Within RPBE//rev-vdW-DF2, HCOOH* → HCOO* + H* on Ru(10-15) precovered with 2.2 tmm nm⁻² (1.35 nm² cell, tmm: trimethylenemethane) (remark: the layer has a lower arrangement that the search missed; the barrier may be too high, as the path starts above the reactants' lowest state; counts from the reactant's rearranged layer; the top may be too high, as its layer is in a higher form than the reactant's; the search may have missed a lower arrangement of the layer) is found to have a difference in gas-referenced transition-state energy between the covered and clean surfaces (covered − clean) of 0.19 eV.

Within rev-vdW-DF2, the reaction Rh(acac)(CO)2* → Rh(CH3C(O)CHC(CH2)O)(CO)2* + H* on Rh(211) precovered with 1.7 acac per nm² (1.78 nm² cell, acac: acetylacetonate) (remark: this method missed its lab check on clean surfaces' barriers; it binds differently on the clean surface) is found to have a difference in gas-referenced transition-state energy between the covered and clean surfaces (covered − clean) of 1.52 eV.

the reaction Si2Cl6* → SiCl2SiCl3* + Cl* on Si-terminated IrSi(011) (axes b < a < c) precovered with 7.6 Si per nm² (lateral cell area: 1.57 nm²) was studied in rev-vdW-DF2 (remark: this method missed its lab check on clean surfaces' barriers; it binds differently on the clean surface), where its difference in gas-referenced transition-state energy between the covered and clean surfaces (covered − clean) equals -0.52 eV.

Within optB88-vdW//rev-vdW-DF2, the reaction (CH3)2NNH2* → CH3N(CH2)NH2* + H* on Mo(110) precovered with 2.9 (CH3)3CN per nm² (1.75 nm² cell) (remark: the same calculation in rev-vdW-DF2 missed its lab check on clean surfaces' barriers; the clean surface's cell may differ in width) is found to have a difference in gas-referenced transition-state energy between the covered and clean surfaces (covered − clean) of 1.14 eV.

the reaction Si2H6* → 2 SiH3* on Si-terminated tetragonal MoSi2(112) precovered with 1.8 C6H6 per nm² (lateral cell area: 1.65 nm²) was studied in rev-vdW-DF2 (remark: this method missed its lab check on clean surfaces' barriers; the clean surface's cell may differ in width), where its difference in gas-referenced transition-state energy between the covered and clean surfaces (covered − clean) equals 0.29 eV.

Within r²SCAN+rVV10//rev-vdW-DF2, SiH2Cl2(ads) → SiH2Cl(ads) + Cl(ads) on Si-terminated CoSi2(111), iPr-dad-precovered at 0.7 nm⁻² (1.49 nm² cell, iPr-dad: 1,4-diisopropyl-1,4-diazabutadiene) (remark: the same calculation in rev-vdW-DF2 missed its lab check on clean surfaces' barriers; the clean surface was searched harder than the layer; the clean surface's cell may differ in width; it binds differently on the clean surface) is found to have a difference in gas-referenced transition-state energy between the covered and clean surfaces (covered − clean) of -0.27 eV.

Within RPBE//rev-vdW-DF2, the reaction Ir(MeCp)(cod)* → Ir(cyclo[CCH2CH2CHCHCH2CH2CH])(MeCp)* + H* on Ir(111) precovered with 5.0 O per nm² (1.61 nm² cell, cod: 1,5-cyclooctadiene) (remark: the clean surface's cell may differ in width; the clean surface's value is doubtful) is found to have a difference in gas-referenced transition-state energy between the covered and clean surfaces (covered − clean) of -0.44 eV.

the reaction Co(CH2CHCH2)(CO)3* → Co(CO)3* + CH2CHCH2* on Co/Si-terminated CoSi(100) precovered with 14.1 Si per nm² (1.56 nm² cell) was studied in rev-vdW-DF2 (remark: this method missed its lab check on clean surfaces' barriers; the barrier may be far too high, as the path may not begin at the reactant's lowest pose; the surface itself rearranges; DFT didn't follow the whole path; it binds differently on the clean surface), where its difference in gas-referenced transition-state energy between the covered and clean surfaces (covered − clean) equals 1.09 eV.

the reaction Ru(Me-amd)2(CO)2* → Ru(Me-amd)(CO)2* + Me-amd* on Al-terminated RuAl(100) precovered with 1.9 Me-amd per nm² (1.61 nm² cell, Me-amd: N,N'-dimethylacetamidinate) was studied in RPBE//rev-vdW-DF2 (remark: the clean surface was searched harder than the layer; DFT didn't follow the whole path; the clean surface's value is doubtful), where its difference in gas-referenced transition-state energy between the covered and clean surfaces (covered − clean) equals 1.13 eV.

the surface reaction SiH2Cl2_ad → SiH2Cl_ad + Cl_ad on Si-terminated NbSi2(10-12) in the presence of 6.5 coadsorbed Br per nm² (lateral cell area: 1.53 nm²) was studied in optB88-vdW//rev-vdW-DF2 (remark: the same calculation in rev-vdW-DF2 missed its lab check on clean surfaces' barriers; the surface itself rearranges; the layer rearranges into a higher form than its reference, and a lower one may exist; only an estimate, as no saddle converged; it binds differently on the clean surface), where its difference in gas-referenced transition-state energy between the covered and clean surfaces (covered − clean) equals 1.51 eV.

the reaction EtCpH* → (EtCp)* + H* on Ni/Si-terminated NiSi(111) precovered with 1.9 (EtCp) per nm² (1.54 nm² cell, EtCpH: 1-ethylcyclopentadiene) was studied in RPBE//rev-vdW-DF2 (remark: the clean surface's cell may differ in width), where its difference in gas-referenced transition-state energy between the covered and clean surfaces (covered − clean) equals 0.45 eV.

Within r²SCAN+rVV10//rev-vdW-DF2, SiCl4* scission to SiCl3* + Cl* over Ni-terminated δ-phase Ni2Si (100) (lattice axes b < a < c) carrying 5.7 preadsorbed CO per nm² (lateral cell area: 1.05 nm²) (remark: the same calculation in rev-vdW-DF2 missed its lab check on clean surfaces' barriers; the layer rearranges into a higher form than its reference, and a lower one may exist; it binds differently on the clean surface; the clean surface's value is doubtful) is found to have a difference in gas-referenced transition-state energy between the covered and clean surfaces (covered − clean) of 0.77 eV.

the reaction CuCl* + H* → Cu* + HCl* on Al-terminated θ-CuAl2(001) precovered with 19.2 H per nm² (lateral cell area: 1.46 nm²) was studied in r²SCAN+rVV10//rev-vdW-DF2 (remark: the same calculation in rev-vdW-DF2 missed its lab check on clean surfaces' barriers; the surface itself rearranges; the layer rearranges into a higher form than its reference, and a lower one may exist; the clean surface's value is doubtful), where its difference in gas-referenced transition-state energy between the covered and clean surfaces (covered − clean) equals -0.01 eV.

Within rev-vdW-DF2, the elementary step HCl* → Cl* + H* on the (110) surface of RhAl terminated by both Al and Rh, pre-covered with 7.9 P per nm² (lateral cell area: 1.01 nm²) (remark: this method missed its lab check on clean surfaces' barriers; the layer has a lower arrangement that the search missed; the surface itself rearranges; the search may have missed a lower arrangement of the layer; the clean surface's value is doubtful) is found to have a difference in gas-referenced transition-state energy between the covered and clean surfaces (covered − clean) of -0.18 eV.

the reaction Ti(N(CH3)2)2Cl2* → Ti(N(CH3)2)Cl2* + N(CH3)2* on Si-terminated C54-TiSi2(111) precovered with 8.8 Cl per nm² (lateral cell area: 1.36 nm²) was studied in optB88-vdW//rev-vdW-DF2 (remark: the same calculation in rev-vdW-DF2 missed its lab check on clean surfaces' barriers; the surface itself rearranges; counts from the reactant's rearranged layer; the top may be too high, as its layer is in a higher form than the reactant's; the search may have missed a lower arrangement of the layer; may include a further rebuilding of the surface; DFT didn't follow the whole path; it binds differently on the clean surface), where its difference in gas-referenced transition-state energy between the covered and clean surfaces (covered − clean) equals 4.61 eV.

Within rev-vdW-DF2, the splitting of SiH3N(CH3)2* into N(CH3)2* and SiH3* on the silicon-terminated (110) face of Mo3Si already carrying 8.9 adsorbed chlorine atoms per square nanometer (lateral cell area: 1.35 nm²) (remark: this method missed its lab check on clean surfaces' barriers; the surface itself rearranges; the layer rearranges into a higher form than its reference, and a lower one may exist; it binds differently on the clean surface) is found to have a difference in gas-referenced transition-state energy between the covered and clean surfaces (covered − clean) of 3.26 eV.